Simulation summary

Q: What does HSE06 give for TlScMo2O8 (space group P-3m1)?
A: The calculated E_g^dir is 4.84 eV, the calculated E_g (with SOC) is 4.79 eV and the calculated spin-orbit-corrected direct band-gap energy is 4.83 eV.

Q: What does r2SCAN+U+rVV10 give for Na5FeCl8 (space group Cmmm, No. 65)?
A: The calculated E_g^dir is 2.48 eV.